Computed values

We ran PBEsol+DMFT on a neutral interstitial hydrogen atom (H$_{\mathrm{i}}$) in La$_2$NiZnO$_6$ (C2/m) (cell size N$_{atoms}$ = 40) and found that its largest local d moment surviving at long times in the paramagnet is 0.867 Bohr magnetons and its largest instantaneous d-shell magnetic moment is 1.327 Bohr magnetons.
When P substituting for Te in Zr6RuTe2 (P31m) (1 in 6) is calculated with PBEsol+DMFT, the largest local d moment surviving at long times in the paramagnet is 0.054 Bohr magnetons and the largest instantaneous d-shell magnetic moment is 1.515 Bohr magnetons.
We ran PBEsol+DMFT on the (11-20) surface of Hf2ZrNbN4 (R-3m) (4.7 Å film) and found that its largest local d moment surviving at long times in the paramagnet is 0.179 Bohr magnetons, its largest instantaneous d-shell magnetic moment is 1.640 Bohr magnetons and its quasi-particle mass in units of the bare band mass is 1.041.
We ran PBEsol+DMFT on Ta$_3$NbN$_4$O$_4$ (C2) and found that its largest local d moment surviving at long times in the paramagnet is 0.057 Bohr magnetons and its largest instantaneous d-shell magnetic moment is 1.438 Bohr magnetons.
We ran PBEsol+DMFT on Co substituting for Cr in NaCrSe2 (P-3m1) (1 in 9) and found that its largest local d moment surviving at long times in the paramagnet is 3.234 Bohr magnetons and its largest instantaneous d-shell magnetic moment is 3.430 Bohr magnetons.
We ran PBEsol+DMFT on a vanadium-on-hafnium substitution (site 2 of 3) in Hf$_3$ZrS$_7$Se (Pm) (substituted fraction x = 1/6) and found that its largest local d moment surviving at long times in the paramagnet is 1.115 Bohr magnetons and its largest instantaneous d-shell magnetic moment is 1.897 Bohr magnetons.
When a molybdenum-on-zirconium substitution (Mo$_{\mathrm{Zr}}$) (next to 3 C and 3 N) in Zr$_2$TiCN$_2$ (P3m1) (12.5% Mo-doped) is calculated with PBEsol+DMFT, the largest local d moment surviving at long times in the paramagnet is 0.093 Bohr magnetons and the largest instantaneous d-shell magnetic moment is 1.726 Bohr magnetons.
We ran PBEsol+DMFT on Cr4Rh4Ni5 (I4/m) and found that its largest local d moment surviving at long times in the paramagnet is 0.911 Bohr magnetons, its largest instantaneous d-shell magnetic moment is 2.291 Bohr magnetons and its quasi-particle mass in units of the bare band mass is 1.691.
We ran PBEsol+DMFT on Hf$_2$MoO$_6$ (P-1) and found that its largest local d moment surviving at long times in the paramagnet is 1.752 Bohr magnetons and its largest instantaneous d-shell magnetic moment is 2.167 Bohr magnetons.
When RuCo$_4$Ni$_3$ (Pmm2) is calculated with PBEsol+DMFT, the largest local d moment surviving at long times in the paramagnet is 1.099 Bohr magnetons, the largest instantaneous d-shell magnetic moment is 1.696 Bohr magnetons and the quasi-particle mass in units of the bare band mass is 2.206.
When Mo_Mn in Mn2 Si2 Y1 (I4/mmm) (1 in 10) is calculated with PBEsol+DMFT, the largest local d moment surviving at long times in the paramagnet is 1.945 Bohr magnetons and the largest instantaneous d-shell magnetic moment is 2.597 Bohr magnetons.
We ran PBEsol+DMFT on Ti$_6$Al$_2$O (P-3m1) and found that its largest local d moment surviving at long times in the paramagnet is 0.211 Bohr magnetons, its largest instantaneous d-shell magnetic moment is 1.650 Bohr magnetons and its quasi-particle mass in units of the bare band mass is 1.287.